Compound & Case & Functional & Remark & C_Q(⁶⁷Zn) [MHz] & Asymmetry parameter η of the electric field gradient tensor \\
\hline
amorphous InGaZnO$_4$ & Zn atom (bonded to 4 O at 1.96 to 2.06 Å), defect-free, quenched sample 6 & r2SCAN meta-GGA & such values missed their lab check; a learned potential made the glass & -14.6 & 0.42 \\